[ωB97X-D3(BJ)] gas-phase reaction MoO2Br2 + cyclo[NHSiH2NHSiH2] → MoO2(NHSiH2NHSiH2Br)Br, second reactant: a molecular model of a silazane ring of two Si; surface modeled: silicon nitride (remark: the new group bends back onto the metal, which a surface may not allow): charge on the molybdenum centre in the product by Hirshfeld partitioning = 0.87 e, q_Hirshfeld(Si) at the reaction site in the product = 0.35 e
[ωB97X-D3(BJ)] gas-phase reaction Mo(CO)5 + SiH3OH → MoH(OSiH3)(CO)5, second reactant: a molecular model of a lone silanol, in its smallest model; surface modeled: silica: charge on the molybdenum centre in the product by Hirshfeld partitioning = 0.33 e
[ωB97X-D3(BJ)] the gas-phase addition MoO2F2 + Si2H6 → Mo(SiH3O)2F2: charge on the molybdenum centre in the product by Hirshfeld partitioning = 0.95 e, q_Hirshfeld(Si) at the reaction site in the product = 0.39 e
[ωB97X-D3(BJ)] gas-phase reaction MoF6 + cyclo[NHSiH2NHSiH2] → Mo(NHSiH2NHSiH2F)F5, second reactant: a molecular model of a silazane ring of two Si; surface modeled: silicon nitride: charge on the molybdenum centre in the product by Hirshfeld partitioning = 1.07 e, q_Hirshfeld(Si) at the reaction site in the product = 0.46 e
[ωB97X-D3(BJ)] the gas-phase reaction MoO2Br2 + SiF(OSiH3)3 → MoO(OSi(OSiH3)3)Br2F, second reactant: a molecular model of a fluoride; surface modeled: silica (remark: the new group bends back onto the metal, which a surface may not allow): charge on the molybdenum centre in the product by Hirshfeld partitioning = 0.90 e, q_Hirshfeld(Si) at the reaction site in the product = 0.60 e
[ωB97X-D3(BJ)] the gas-phase reaction MoOF4 + Si(OH)2(OSiH3)2 → Mo(OSi(OH)(OSiH3)2)(OH)F4, second reactant: a molecular model of a geminal silanol; surface modeled: silica: charge on the molybdenum centre in the product by Hirshfeld partitioning = 1.10 e
[ωB97X-D3(BJ)] addition reaction MoO2F2 + H2O → MoO(OH)2F2 in the gas phase: charge on the molybdenum centre in the product by Hirshfeld partitioning = 1.07 e
[ωB97X-D3(BJ)] gas-phase reaction Mo(cyclo[CH2CHCHCHCHCHCH])(CO)2 + Si(NH2)4 → MoH(cyclo[CH2CHCHCHCHCHCH])(NHSi(NH2)3)(CO)2, second reactant: a molecular model of an amino group; surface modeled: silicon nitride: charge on the molybdenum centre in the product by Hirshfeld partitioning = 0.40 e
[ωB97X-D3(BJ)] gas-phase oxidative addition MoHCp(CO)2 + SiH4 → MoH2(SiH3)Cp(CO)2 (remark: the bond is only partly broken in the product): charge on the molybdenum centre in the product by Hirshfeld partitioning = 0.29 e
[ωB97X-D3(BJ)] gas-phase reaction MoO2Br2 + cyclo[CH2SiH2CH2SiH2] → MoO2(CH2SiH2CH2SiH2Br)Br, second reactant: a molecular model of a carbosilane ring of two Si; surface modeled: a low-k organosilicate (remark: the new group bends back onto the metal, which a surface may not allow): charge on the molybdenum centre in the product by Hirshfeld partitioning = 0.83 e, q_Hirshfeld(Si) at the reaction site in the product = 0.34 e
[ωB97X-D3(BJ)] addition reaction MoO2F2 + H2 → MoH(O)(OH)F2 in the gas phase: charge on the molybdenum centre in the product by Hirshfeld partitioning = 0.98 e